| Formula | Symmetry | System | Functional | Remark | Result |
|---|---|---|---|---|---|
| PtTe2 | P-3m1 | +1% uniaxial strain along [11-20], other dimensions held | r²SCAN | - | ⟨dNN⟩ 2.707 angstrom; minimum first-shell distance around Pt 2.707 angstrom; largest Pt–ligand distance in the first coordination shell 2.715 angstrom |
| Ga4Al2Sb3As3 | P-4m2 | - | GGA-PBEsol | - | B0 59 GPa |
| SiHF3 | Cmc21 | - | r2SCAN+D3(BJ) | without LO-TO splitting | highest optical phonon frequency at Γ 2398 1/cm |
| wurtzite BeTe | P63mc | - | r²SCAN | - | mean atomic volume 22.7 Å³/atom |
| TaNbPt2S6Se2 | Cm | - | GGA-PBEsol | - | calculated bandgap energy 0.00 eV |
| Cd2GeSiBi4 | I-4 | - | r²SCAN | metallic, and in good metals electrons carry most of the heat; the lattice part leaves out scattering by electrons, so may be too high | lowest zone-center optical phonon frequency (negative if imaginary) 16.03 1/cm; Tr(κL)/3 at room temperature 1.562 W/(m·K); lattice contribution to the thermal conductivity normal to the c axis at room temperature 1.693 W/(m·K); c-axis lattice thermal conductivity at room temperature 1.300 W/(m·K); κl,avg (300 K, no isotope scattering) 1.576 W/(m·K) |
| Nb2CrMn | Fm-3m | [001] axis strained uniaxially by -2% | GGA-PBEsol | - | calculated bandgap energy 0.00 eV |
| InSnSb | F-43m | - | GGA-PBEsol | - | lowest zone-center optical phonon frequency (negative if imaginary) 71.06 1/cm |
| AlBiO3 | C2/m | - | DD-r2SCANH | - | calculated bandgap energy 4.45 eV |
| Sr2Al4Te5Se3 | P1 | - | r²SCAN | - | ΔEf -1.17 eV atom⁻¹ |
| Cs2SnCd2Te4 | C2/m | in the Rb2SnCd2Te4 lattice | LDA | - | calculated bandgap energy 0.71 eV |
| Cd4Hg2SSe5 | P3m1 | - | LAK | - | calculated bandgap energy 0.53 eV |